| Formula | System | Method | Remark | Migration barrier over 10 Å from the lowest-energy site [eV] |
|---|---|---|---|---|
| an extra Rh atom in amorphous ZrSiO4 | charge +1, mean over cells | PBEsol on r²SCAN geometries | not checked against measurements; a learned potential made the glass | 1.96 |
| an extra Ir atom in amorphous SrTiO3 | charge +1, mean over cells | DD-PBE0 on r²SCAN geometries | not checked against measurements; a learned potential made the glass | 3.20 |
| Ni_i in amorphous ZrO2 | charge state 0, averaged over cells | HSE06 on r²SCAN geometries | not checked against measurements; a learned potential made the glass | 1.93 |
| Ru_i in amorphous Ge2As3Se5 | charge state 0, averaged over cells | DD-PBE0 on r²SCAN geometries | not checked against measurements; a learned potential made the glass; the guest binds to a flaw of the glass in some cells; the glass settles at the lowest site, which raises the barrier; a lower path may be missing | 2.35 |
| Rh_i in amorphous La2Si2O7 | charge state 0, averaged over cells | HSE06 on r²SCAN geometries | not checked against measurements; a learned potential made the glass | 1.62 |
| extra silver atom in phosphosilicate glass with a 1:8 P-to-Si ratio | charge state 0, averaged over cells | HSE06 on r²SCAN geometries | not checked against measurements; the glass is a bond-switching model | 1.11 |
| an extra Sn atom in amorphous HfO2 | charge +2, mean over cells | DD-PBE0 on r²SCAN geometries | not checked against measurements; a learned potential made the glass; a lower path may be missing; the glass settles at the lowest site, which raises the barrier | 4.07 |
| extra W atom in organosilicate glass (SiCOH) with one methyl group to three Si | charge state +1, averaged over cells | HSE06 on r²SCAN geometries | not checked against measurements; the glass is a bond-switching model; charge or spin leaves the guest in some cells; an electronic state is unsure; a lower path may be missing; a saddle is unconfirmed | 3.01 |
| extra Mn atom in organosilicate glass (SiCOH) with one methyl group to each Si | charge state 0, averaged over cells | r²SCAN+rVV10 on r²SCAN geometries | not checked against measurements; the glass is a bond-switching model; an electronic state is unsure | 2.23 |
| isolated Rh atom dissolved in a-SiOC (9% C, no H) | charge state +1, averaged over cells | PBEsol on r²SCAN geometries | not checked against measurements; the glass is a bond-switching model; an electronic state is unsure | 1.98 |
| interstitial Ge in amorphous SiOCN containing 11% H | charge state 0, averaged over cells | DD-PBE0 on r²SCAN geometries | not checked against measurements; the glass is a bond-switching model; a lower path may be missing | 2.87 |
| single Ag interstitial in bond-switching amorphous SiO2 of ordinary density | charge state 0, averaged over cells | DD-PBE0 on r²SCAN geometries | not checked against measurements; the glass is a bond-switching model; a lower path may be missing | 1.02 |
| Sn_i in amorphous LaAlO3 | charge state +2, averaged over cells | PBEsol on r²SCAN geometries | not checked against measurements; a learned potential made the glass; a lower path may be missing | 2.60 |
| Co_i in amorphous WO3 | charge state +3, averaged over cells | PBEsol on r²SCAN geometries | not checked against measurements; a learned potential made the glass; a saddle is unconfirmed; a lower path may be missing | 2.85 |
| interstitial Mg in amorphous SiOCN containing 11% H | charge state 0, averaged over cells | r2SCAN meta-GGA | not checked against measurements; the glass is a bond-switching model; a lower path may be missing | 2.23 |
| Ti_i in amorphous Si4O5N2 | charge state 0, averaged over cells | DD-PBE0 on r²SCAN geometries | not checked against measurements; a learned potential made the glass; an electronic state is unsure | 2.98 |
| Ag_i in amorphous Al3O3N | charge state 0, averaged over cells | r2SCAN meta-GGA | not checked against measurements; a learned potential made the glass | 2.30 |
| an extra Rh atom in amorphous AlN | charge 0, mean over cells | r²SCAN+rVV10 on r²SCAN geometries | not checked against measurements; a learned potential made the glass | 3.28 |
| an extra Co atom in amorphous Y2Si2O7 | charge 0, mean over cells | PBEsol on r²SCAN geometries | not checked against measurements; a learned potential made the glass | 1.59 |